Computed values

Compound	Space group	Case	Theory	Remark	Result
short-circuited Pt(111)/wurtzite Al0.67Sc0.33N(0001)/Pt(111) capacitor	-	8 cation planes thick, ordered alloy with zigzag chains of the rarer cation, fcc Pt strained to fit the film, abrupt single-domain model, with Nb in place of the metal of the electrode's first plane at its top interface, polarized toward the top interface, planes counted from the interface that the polarization points away from	r2SCAN+rVV10	not checked against measurements; an electrode reconstructed	mean cation Bader charge in cation plane 7 2.23 e; mean cation Bader charge in cation plane 8 1.97 e
Ce(C2F3O2)(H2O)8²⁺ (aq)	-	tricapped trigonal prismatic, doublet, ligand bound by 1 carboxyl O; ligand, in any protonation state: trifluoroacetate	B3LYP-D4/C-PCM with no outer waters	-	bond length from Ce to the ligand's carboxyl O 2.607 Å; shortest bond length from Ce to water 2.589 Å; longest bond length from Ce to water 2.620 Å
gas-phase dissociative ionization e⁻ + Se(NMe2) → Se + NMe2⁺ (rearranged) + 2 e⁻	-	-	ωB97M-V//ωB97X-D3(BJ)	not checked against measurements	thermochemical threshold energy at 0 K 8.21 eV
wurtzite GaN co-doped with Be (25% of cation sites) and Ge (25% of cation sites)	-	σ = 0, single SQS configuration, Ga24Be12Ge12N48	HSE06 on r2SCAN+rVV10 geometries	this method missed its lab check	calculated band gap (counting any defect levels) 3.22 eV
bare CoSi2(111), ending in a Si-Co-Si trilayer	-	ordered monolayer of the amine C4H11N (R-NH2 → RNH2*, R = butyl), coverage 4.1 molecules nm⁻², 2 per surface cell	rev-vdW-DF2	this kind of calculation missed its lab check; such changes were mostly too negative; not every molecule is bonded to the surface	change in work function on coating -2.35 eV
inward transport of atomic sulfur at the NiSi2 (111) facet terminated by silicon	-	2.0 S nm⁻², initial state: lowest-energy site ≤ 2.58 Å deep, final state: lowest-energy site 2.58–5.16 Å deep	rev-vdW-DF2	not checked against measurements; a host atom moved far off its site; metastable, as a structure with a displaced host atom lies lower; a whole plane shifted sideways, so it may depend on the slab's size; not the effective barrier, as the route passes a lower minimum that would trap the atom	energy of the saddle point relative to the starting site (without zero-point energy) 0.91 eV
H3O⁺-assisted hydrolytic cleavage of the Ge–O linkage of GeF3-OSiH3 (a molecular model of SiGe oxide) in water	-	3 extra explicit H2O, [etchant] = 1 M, associative pathway	PBE0-D3(BJ)/SMD//B3LYP-D4	this method missed its lab check; no saddle was found, so a constrained structure stands in for it	Gibbs energy of the first transition state relative to the separated reactants (Ge-O forms and H transfer, 25 °C) 37.9 kJ/mol
transfer of one chlorine atom from CoCl2* to the surface, leaving CoCl*, on CoSi(100) (Co/Si-terminated, 6.8 preadsorbed CH3/nm²)	-	lateral cell area: 1.17 nm²	r2SCAN+rVV10//rev-vdW-DF2	the same calculation in rev-vdW-DF2 missed its lab check on clean surfaces' barriers; the barrier may be too high, as the path starts above the reactants' lowest state; the energy of spin polarization is rev-vdW-DF2's; the layer rearranges into a higher form than its reference, and a lower one may exist; the slab's lower magnetic state isn't used	energy of the transition state relative to the gas-phase reactant -1.09 eV; energy of the transition state less that on the clean surface, both relative to the gas 1.60 eV
a-In-Ga-O (cation ratio In:Ga = 1:5)	-	In atom (bonded to 6 O; 3.44 Å from the defect) at interstitial H (charge +1; as a hydroxyl; nearest metals Ga at 2.4 Å, Ga at 2.6 Å, Ga at 2.9 Å, Ga at 2.9 Å and In at 3.1 Å)	HSE06 on r2SCAN geometries	such values missed their lab check, which had only other elements; a learned potential made the glass; includes a lasting rearrangement of the glass	quadrupole coupling C_Q of ¹¹⁵In -161 MHz
monoclinic zirconia	P21/c	La-Sc pair (La_Zr–Sc_Zr), charge -1, spin 1/2, about C1 symmetry, nucleus: Sc with 7 O at 2.03 to 2.66 Å, part of the defect, 2.04 Å from the atom with the most spin	PBEsol on HSE06 geometries	this charge is never the stable one	net spin on the atom (in its Voronoi cell) -0.008 electrons
H2O(a) → OH(a) + H(a) on the Ir(211) surface with a preadsorbed oxygen density of 9.1 atoms/nm²	-	lateral cell area: 1.09 nm²	r2SCAN+rVV10//rev-vdW-DF2	the same calculation in rev-vdW-DF2 missed its lab check on clean surfaces' barriers; the layer has a lower arrangement that the search missed; the search may have missed a lower arrangement of the layer	activation barrier from the adsorbed reactant 1.46 eV; energy of the transition state relative to the gas-phase reactant 0.12 eV; energy of the transition state less that on the clean surface, both relative to the gas 0.33 eV
cubic yttrium oxide	Ia-3	Co-for-Y substitution, minimum-energy configuration at every charge state	DD-r2SCAN	not checked against measurements	transition level above valence band (0/-1) 2.76 eV; pressure coefficient of the transition level's height above the valence band (0/-1) 45 meV/GPa; pressure coefficient of the transition level's depth below the conduction band (0/-1) -15 meV/GPa
wurtzite aluminum nitride	-	Mg-Ti pair (Mg_Al–Ti_Al), minimum-energy configuration at every charge state	HSEsol	not checked against measurements	relaxation volume (charge 0) 6.8 Å³; slope of the formation energy with tensile biaxial strain in the (001) plane (charge 0) -190 meV/%; slope of the formation energy with tensile strain under uniaxial stress along [100] (charge 0) -67 meV/%
a-Ga-Zn-O (cation ratio Ga:Zn = 2:1)	-	O atom (neighbours Ga at 1.83 Å (which has 4 O), Ga at 1.90 Å (3 O), Zn at 2.09 Å (4 O); 2.79 Å from the defect) at interstitial H (charge -1; as H on metal; nearest metals Ga at 1.6 Å, Ga at 2.7 Å, Zn at 3.0 Å, Zn at 3.0 Å and Ga at 3.1 Å)	LAK ΔSCF on r2SCAN geometries	not checked against measurements; a learned potential made the glass; usually not the lowest form at this charge; without the cell's charged background, about 0.2 eV higher per unit of positive charge	core-level O 1s binding-energy shift (relative to its element's mean in the defect-free film) 0.03 eV
NH2 on clean Au(111)	-	molecular adsorption, coverage 0.86 nm⁻²	rev-vdW-DF2	the real surface's reconstruction is left out	shortest bond from adsorbate N to surface Au 2.18 Å
alpha-Al2O3	R-3c	interstitial Ru, charge 0, spin 1, about S6 symmetry, nucleus: Al with 6 O at 1.84 to 1.98 Å, 3.69 Å from the atom with the most spin, mean of 6 alike	DD-PBE0 on HSE06 geometries	the ground state is unsure	quadrupole coupling eQVzz/h of ²⁷Al -5.37 MHz; net spin on the atom (in its Voronoi cell) 0.002 electrons